First-principles data

Within HSE06 ΔSCF on r2SCAN+rVV10 geometries, a surface O atom (bonded to 3 Hf, and to Si of the adsorbate; 1.3 Å below the adsorbate-free surface's top heavy atom) beside the adsorbed product of the step O-H* + Si(OEt)4 → O-Si(OEt)3* + EtOH on hydroxylated monoclinic HfO2(-111), with 2.3 terminal OH and 2.3 bridging OH per nm² (coverage 0.76 per nm²) (remark: its lab check passed, but had no case like this; the product may have lower forms) is found to have an O 1s BE (vs. E_vac of the adsorbate-free surface, one-point calibration to experiment) of 535.42 eV and an oxygen 1s core-electron binding energy shift (ΔCEBE) from the same level in the substrate of 0.22 eV.
Within ωB97M-V//ωB97X-D3(BJ), dissociative ionization of gaseous S(O)H into SO + H⁺ + 2 e⁻ by electron impact (remark: not checked against measurements) is found to have a 0 K thermochemical threshold energy of 15.96 eV.
In substituting for Al (In_Al) in corundum (Al2O3) (charge -2, In relaxed off the site, no free-carrier scattering, 1e20 defects/cm³, averaged over directions) was studied in PBEsol (partly with r2SCAN force constants) + T-matrix and Boltzmann transport (remark: the same calculation in r2SCAN missed its lab check on dopants that give free carriers; the defect's scattering is probably a little low; may not be converged in the phonon mesh), where its phonon thermal conductivity at 300 K with defect-induced force-constant changes but no mass difference equals 28.1 W/(m·K).
Within ωB97M-V//ωB97X-D3(BJ), the gas-phase ligand exchange Mo(N(CH3)2)4 + Al(CH3)2Cl → Mo(N(CH3)2)3Cl + Al(N(CH3)2)(CH3)2 (remark: not checked against measurements) is found to have a ΔHr(T = 298 K) of 8.4 kJ/mol, a reaction Gibbs free energy (T = 100 °C, p = 1 bar) of 4.7 kJ/mol, a reaction Gibbs free energy (T = 200 °C, p = 1 bar) of 3.4 kJ/mol, a reaction Gibbs free energy (T = 300 °C, p = 1 bar) of 2.2 kJ/mol and a reaction Gibbs free energy (T = 400 °C, p = 1 bar) of 0.9 kJ/mol.